Calculated properties

DFT (PBEsol) run on monoclinic Cs4Li4Se3S (space group Cm, no. 8) (remark: doubtful: it relaxed to a cell whose proportions differ from the given one's by over 8%) finished: E_form = -1.02 eV/atom
optB86b-vdW run on monoclinic CrMnSe4 (space group P2/m, no. 10) (remark: doubtful: it includes the strain energy of another functional's geometry) finished: E_form = -0.46 eV/atom